| Crystal | Space group | Functional | Remark | Enthalpy of mixing ΔH_mix from the P63mc end members SiC and NbC [meV atom⁻¹] |
|---|---|---|---|---|
| C₆Nb₅Si | P31m, no. 157 | PBE | doubtful: the cell and its end members may not have kept one structure | 184.9 |
| NbSi2C3 | Cmc21 | MACE-MPA-0 (machine-learned potential) | doubtful: the cell and its end members may not have kept one structure | 361.0 |
| NbSiC2 | Cm | PBEsol | doubtful: it includes the strain energy of another functional's geometry | 391.3 |